Computed values

At the PBE+D3(BJ) level, MoReS4 (P-3m1) (at 2 GPa) shows an atomic volume of 16.4 Å3/atom.
According to r²SCAN, orthorhombic Ta3Ge2Si4 (Fmm2) (with the lattice vectors of W3Ge2Si4) has an avg. NN distance rNN of 2.625 Å and a ⟨d⟩ from the Ta site to its 10 NNs of 2.650 Å.